- CoCrO(AsO4) [C2/c]: a study of an altermagnet's splitting in HSE06 (with r2SCAN's k-mesh correction) (remark: from a coarse k-mesh) average altermagnetic spin splitting (HSE06) 0.087 eV
- RbCuFeF6 [P1]: a test of r2SCAN+rVV10's magnetic order (no splitting calculated) average altermagnetic spin splitting (HSE06) 0.000 eV
- TlFeBr3 [Pnma]: a study of an altermagnet's splitting in HSE06 (with r2SCAN+U+rVV10's k-mesh correction) average altermagnetic spin splitting (HSE06) 0.006 eV
- Cr2HF7 [I41md]: a study of an altermagnet's splitting in HSE06 (with r2SCAN+U's k-mesh correction) average altermagnetic spin splitting (HSE06) 0.038 eV
- CuFeO(AsO4) [C2/c]: a study of an altermagnet's splitting in HSE06 (with r2SCAN's k-mesh correction) (remark: from a coarse k-mesh) average altermagnetic spin splitting (HSE06) 0.091 eV
- Li4MnH6 [Im-3m]: a test of r2SCAN's magnetic order (no splitting calculated) average altermagnetic spin splitting (HSE06) 0.000 eV
- CrVS3 [P-31c]: a test of r2SCAN's magnetic order (no splitting calculated) average altermagnetic spin splitting (HSE06) 0.000 eV
- CuPd2F6 [P42/mnm]: a study of an altermagnet's splitting in HSE06 (with r2SCAN's k-mesh correction) (remark: from a coarse k-mesh) average altermagnetic spin splitting (HSE06) 0.052 eV
- PbCu5O6 [Imma]: a study of an altermagnet's splitting in HSE06 (with r2SCAN's k-mesh correction) (remark: from a coarse k-mesh) average altermagnetic spin splitting (HSE06) 0.008 eV
- orthorhombic LuCrO3: a study of an altermagnet's splitting in HSE06 (with r2SCAN+U's k-mesh correction) average altermagnetic spin splitting (HSE06) 0.022 eV
- RuOF [Pmn21]: a test of r2SCAN's magnetic order (no splitting calculated) average altermagnetic spin splitting (HSE06) 0.000 eV
- TlMnF4 [C2/c]: a test of r2SCAN+U's magnetic order (no splitting calculated) average altermagnetic spin splitting (HSE06) 0.000 eV